Calculated properties

compound, space group, case, method, result
TiKOSe, "Pmm2, no. 25", -, DFT (PBE), DOS within ~0.2 eV of E_F 0.491 states/eV per atom; average Fermi velocity 1.885 10⁵ m/s; spin polarization near E_F 96.54 %; largest atomic spin magnetic moment 0.813 μ_B
Ni5Sc, "P6/mmm, no. 191", uniaxial [0001] strain of -2.4%, DFT (PBE), DOS within ~0.2 eV of E_F 0.993 states/eV per atom; spin polarization near E_F -25.17 %; largest atomic spin magnetic moment 0.394 μ_B; E_strained − E_unstrained 7.093 meV atom⁻¹; uniaxial stress σ (positive in tension) -7.018 GPa